formula & symmetry & method & elastic Debye temperature [K] \\
\hline
Li2SiS3 & Cc, no. 9 & LC-ωPBE & 389.3 \\
AlAsS3Se & P1 & GGA-PBEsol & 225.2 \\
YScTa & I4mm & GGA-PBEsol & 231.0 \\
Ga3AlAs2Sb2 & Pmm2, no. 25 & MACE-MPA-0 (machine-learned potential) & 264.6 \\
CrNiO3 & R-3 & GGA-PBEsol & 607.3 \\
CsHBrI & Pm, no. 6 & LDA & 122.9 \\
Hf2Pt2GeSn & R3m & GGA-PBEsol & 279.7 \\
Hf2InN & R-3m, no. 166 & HSE06 & 353.4 \\
Hf2ZrMoN4 & Pmmm & GGA-PBEsol & 497.0 \\
LiCaBO3 & P-1, no. 2 & GGA-PBEsol & 507.8 \\
ordered Ge0.75Si0.25O2 & P2/m, no. 10 & r²SCAN & 848.6 \\
NiAgSn8 & C222, no. 21 & GGA-PBEsol & 197.5 \\
CoAl7 & P2/m, no. 10 & GGA-PBEsol & 464.1 \\
VRuGa & I4mm, no. 107 & GGA-PBEsol & 455.9 \\
VWCN & Pm, no. 6 & GGA-PBEsol & 761.4 \\
LiAgZnBr4 & I-4, no. 82 & optB88-vdW & 125.5 \\